HgPbZn2S3Se (space group Cm), on the lattice of CdHgZn2S3Se
functional: hybrid DFT (HSE06)
calculated band gap: 1.06 eV

triclinic C₆H₆N₂O₂Se (space group P1̄)
functional: M05-2X
calculated band gap: 6.13 eV

CsAlAsH (space group P3m1), +2.4% biaxial strain in the (0001) plane, other dimensions held
functional: evGW@r²SCAN
calculated band gap: 3.20 eV

trigonal In₅Au₃Ag₃Pd (space group P3m1)
functional: N12
calculated band gap: 0.00 eV

orthorhombic C₅H₃I₂N (space group Fmm2)
functional: HSE06+D3(BJ)
calculated band gap: 3.92 eV

rhombohedral Sn₂MgBaO₆ (space group R3)
functional: mBJ
calculated band gap: 3.89 eV

BaMgCu5P2 (space group P4/mmm), on the lattice of BaMgNi5P2
functional: hybrid DFT (HSE06)
calculated band gap: 0.00 eV

rhombohedral GeSi₆C₃ (space group R3m), at 1.5 GPa
functional: SCAN+rVV10
calculated band gap: 0.00 eV

BaCaGeS4 (space group P21/m)
functional: evGW0@PBEsol
calculated band gap: 4.09 eV

Zr4GaSi (space group I422)
functional: HSE12
calculated band gap: 0.00 eV

tetragonal Zn₂BeNiS₄ (space group I4̄2m)
functional: DFT (r2SCAN)
calculated band gap: 0.00 eV

rutile tin dioxide, shear strain of +0.75% between the [110] and [001] directions
functional: GW (G0W0@PBEsol)
calculated band gap: 2.68 eV
expt.: unstrained SnO2 (rutile, P42/mnm): band gap = 3.54 eV (298 K, direct)